crystal; space group; method; remark; result
Cu3FrS2; P-3m1, #164; PET-MAD-S 1.6+D3(BJ) (machine-learned potential); doubtful: it relaxed to a cell whose proportions differ from the given one's by over 8%; bulk modulus 16 GPa
IrNi5; P-62m, #189; PBEsol+DMFT; -; "largest lasting moment of a d shell in the paramagnet 0.285 μB; largest instantaneous moment of a d shell 1.061 μB; mass enhancement of the quasiparticles 1.750"